DFT results

[DFT-LDA] As1 Mg1 Ni6 P3 (#38) (remark: doubtful: it includes the strain energy of another functional's geometry): mixing enthalpy with respect to P-6m2 MgNi6As4 and P-6m2 MgNi6P4 = -6.984 meV per atom